We ran GGA-PBEsol on Cu2CdSiSe4 (I-4) (+1% [001] uniaxial strain) and found that its atomic volume is 22.1 Å³/atom.
We ran GGA-PBE on Y3ScCu4 (Im-3m) (+1% isotropic strain within the (111) plane) and found that its density of electronic states g(E) within roughly 0.2 eV on either side of the Fermi level is 0.666 states/eV per atom, its strain energy is 1.733 meV atom⁻¹ and its average in-plane normal stress (+ tensile, − compressive) is 1.343 GPa.